First-principles data

formula & symmetry & method & cell volume per atom [Å^3/atom] \\
\hline
CoCuGeSi & #6 & DFT (PBE) & 14 \\